Q: What does HSE06+D3(BJ) give for In3Se4 in R-3m?
A: The density of states N(E) averaged over approximately E_F ± 0.4 eV is 0.167 states/eV per atom.

Q: What does LAK give for Sc2HfLa6 in Immm?
A: The density of states N(E) averaged over approximately E_F ± 0.4 eV is 1.403 states/eV per atom.

Q: What does EV93 give for Au8CuGe2 in C2/m?
A: The density of states N(E) averaged over approximately E_F ± 0.4 eV is 0.299 states/eV per atom.

Task: estimate the DFT (PBEsol) result for AlCuMg14 in P-6m2.
Answer: density of states N(E) averaged over approximately E_F ± 0.4 eV 0.353 states/eV per atom

Task: estimate the r2SCAN+D3(BJ)-ATM result for Va_Zr^0 in Zr2Y3N4 in P-3m1 (36-atom supercell).
Answer: density of states N(E) averaged over approximately E_F ± 0.4 eV 0.414 states/eV per atom

Task: estimate the r2SCAN meta-GGA result for Sc5Co4Ni in P4/mmm.
Answer: density of states N(E) averaged over approximately E_F ± 0.4 eV 0.452 states/eV per atom, DOS spin polarization near E_F 6.58 % and max. atomic spin moment m_s 1.127 μB

Q: What does r2SCAN meta-GGA give for Hf_Zr in VTiZrN3 in P3m1 (sublattice concentration 1/4) (remark: doubtful: the cells may differ in a second way, such as a distortion that only some of them made, so their differences needn't come from the stated change)?
A: The density of states N(E) averaged over approximately E_F ± 0.4 eV is 0.490 states/eV per atom.

Q: What does DFT (PBEsol) give for Va_Zn^0 in ZnRh4Ge2 in P4/mmm (28-atom supercell)?
A: The density of states N(E) averaged over approximately E_F ± 0.4 eV is 0.468 states/eV per atom.

Task: estimate the TASK result for GaFeHf4 in P4/mcc.
Answer: density of states N(E) averaged over approximately E_F ± 0.4 eV 0.822 states/eV per atom

Q: What does TM give for Hf substituting for Au in purple plague (AuAl2) in Fm-3m (25% Hf) (remark: doubtful: the k-mesh, or the interpolation on it, may be too coarse)?
A: The density of states N(E) averaged over approximately E_F ± 0.4 eV is 0.401 states/eV per atom.

Task: estimate the DFT (PBEsol) result for Au substituting for Fe (next to 7 Al and 3 Fe) in LaFe5Al7 in C2 (1 in 10).
Answer: density of states N(E) averaged over approximately E_F ± 0.4 eV 0.663 states/eV per atom, DOS spin polarization near E_F -18.44 %, total spin magnetic moment of the cell 14.52 μB and max. atomic spin moment m_s 2.146 μB

Task: estimate the vdW-DF3-opt1 result for ordered Nb3Mo3PbSi0.5Ge0.5 in R3.
Answer: density of states N(E) averaged over approximately E_F ± 0.4 eV 0.498 states/eV per atom

Task: estimate the AM05 result for Ti2NbSi3C6 in P3m1.
Answer: density of states N(E) averaged over approximately E_F ± 0.4 eV 0.255 states/eV per atom

Q: What does MS-B86bl give for MoW2Nb in Fm-3m?
A: The density of states N(E) averaged over approximately E_F ± 0.4 eV is 0.431 states/eV per atom.

Q: What does WC give for TiVNi2Si4 in I4/mmm?
A: The density of states N(E) averaged over approximately E_F ± 0.4 eV is 0.645 states/eV per atom.

Task: estimate the DFT (PBEsol) result for Cu_In in Cu3Au-type InNi3 (sublattice concentration 1/8).
Answer: density of states N(E) averaged over approximately E_F ± 0.4 eV 1.181 states/eV per atom, DOS spin polarization near E_F -32.01 %, total spin magnetic moment of the cell 6.859 μB and max. atomic spin moment m_s 0.350 μB

Q: What does N12 give for Sn2Ge5C in Pm?
A: The density of states N(E) averaged over approximately E_F ± 0.4 eV is 0.183 states/eV per atom.

Q: What does DFT (PBEsol) give for La_Y in FeYC in P4_2/mmc (sublattice concentration 1/8)?
A: The density of states N(E) averaged over approximately E_F ± 0.4 eV is 0.772 states/eV per atom, the DOS spin polarization near E_F is -34.25 %, the total spin magnetic moment of the cell is 8.874 μB and the max. atomic spin moment m_s is 1.192 μB.

Q: What does r2SCAN meta-GGA give for Va_Ga^0 in Ga2Pd3Ba in P6/mmm (36-atom supercell)?
A: The density of states N(E) averaged over approximately E_F ± 0.4 eV is 0.308 states/eV per atom.

Q: What does HSE06 hybrid DFT give for Sb_P (site 5 of 6) in ordered Ta0.25Nb0.75As0.25P0.75 in Cm (sublattice concentration 1/12)?
A: The density of states N(E) averaged over approximately E_F ± 0.4 eV is 0.156 states/eV per atom.

Task: estimate the r2SCAN meta-GGA result for Co5MoTi6 in Immm.
Answer: density of states N(E) averaged over approximately E_F ± 0.4 eV 0.558 states/eV per atom, DOS spin polarization near E_F 55.05 % and max. atomic spin moment m_s 1.231 μB

Task: estimate the DFT (PBEsol) result for Bi_Sn (next to 4 Ge) in ordered Sn0.25Si0.25Ge0.5 in P3m1 (Bi doping level: 25%).
Answer: density of states N(E) averaged over approximately E_F ± 0.4 eV 0.226 states/eV per atom

Task: estimate the DFT-LDA result for IrRuCa2O6 in C2/m.
Answer: density of states N(E) averaged over approximately E_F ± 0.4 eV 0.664 states/eV per atom, DOS spin polarization near E_F -1.84 % and max. atomic spin moment m_s 0.106 μB

Task: estimate the TPSS result for NaZnSb (sodium zinc antimonide) in P4/nmm (-1.5% biaxial strain in the (001) plane).
Answer: density of states N(E) averaged over approximately E_F ± 0.4 eV 0.107 states/eV per atom